First-principles data

We ran r2SCAN meta-GGA on tetragonal La2PdPt4Sn3 (P-4m2, tetragonal) and found that its minimum platinum–tin bond distance d_min is 2.59 Å, its minimum palladium–platinum bond distance d_min is 2.72 Å and its minimum lanthanum–platinum bond distance d_min is 3.30 Å.

We ran r2SCAN meta-GGA on ErFe4Al9Si6 (P42/nmc) and found that its minimum iron–silicon bond distance d_min is 2.28 Å, its minimum iron–aluminum bond distance d_min is 2.42 Å and its minimum erbium–aluminum bond distance d_min is 2.96 Å.

We ran r2SCAN meta-GGA on orthorhombic Hf2AlSn3 (Amm2, orthorhombic) and found that its minimum aluminum–tin bond distance d_min is 2.88 Å and its minimum hafnium–tin bond distance d_min is 2.92 Å.

When orthorhombic TiP4O12 (Pbcn, orthorhombic) is calculated with r2SCAN meta-GGA, the minimum phosphorus–oxygen bond distance d_min is 1.45 Å and the minimum titanium–oxygen bond distance d_min is 1.87 Å.